| Crystal | Symmetry | System | Functional | Remark | Result |
|---|---|---|---|---|---|
| amorphous SiC:H with a hydrogen content of 42 at.% (simulation cell Si40C44H60) | - | reaction Si-H + H2 → Si-H + H2 of one molecule with one Si-H bond, at one Si–H bond of length 1.5 Å chosen for an energetically low product, with nearest neighbours 1 H and 3 C for the attacked atom and 1 Si for the leaving atom | rev-vdW-DF2 on r2SCAN+rVV10 geometries | barely checked against measurements; the glass is a bond-switching model; other bonds change too; probably about 0.2 eV too low, to judge by coupled cluster on molecules | relative TS energy ΔETS (w.r.t. the gas-phase reactant and guest-free glass) 2.65 eV; Ea (from the molecule's lowest state next to the bond) 2.73 eV |
| NbS3-HP | P21/m | r2SCAN structure, axes b < a < c | r2SCAN | without dispersion, so weakly bound layers or chains may lie too far apart | ρλ product (constant mean free path, from the direction-averaged conductivity) 66.9 ×10⁻¹⁶ Ω m² |